wurtzite GaN (space group P6_3mc), Na on the Ga site, charge 0, spin 1, about Cs symmetry, nucleus: Ga with 4 N at 1.89 to 1.98 Å, 4.8 Å from the atom with the most spin, mean of 3 alike by r²SCAN on HSE06 geometries => C_Q(⁶⁹Ga) -17.7 MHz, Voronoi spin population of the atom 0.000 electrons
beta-Ga2O3 (space group C2/m), complex formed by a missing Ga atom and N on the O site, charge +3, spin 1/2, on the Ga site with 4 O at a mean 1.84 Å and the O site with 3 Ga at a mean 1.91 Å, about Cs symmetry, nucleus: Ga with 4 O at 1.83 to 1.86 Å, 5.49 Å from the atom with the most spin by HSE => C_Q(⁶⁹Ga) 17.8 MHz, EFG asymmetry (V_xx − V_yy)/V_zz 0.37, Voronoi spin population of the atom 0.001 electrons, PAW-sphere p spin population of the atom 0.001 electrons
InGaZnO4 (space group P2/m), Li on the Zn site, Ga and Zn ordered in rows, charge +1, spin 1, about C1 symmetry, nucleus: Ga with 5 O at 1.85 to 2.10 Å, 1.98 Å from the atom with the most spin, mean of 2 alike by PBEsol on HSE06 geometries => C_Q(⁶⁹Ga) 15.0 MHz, Voronoi spin population of the atom -0.006 electrons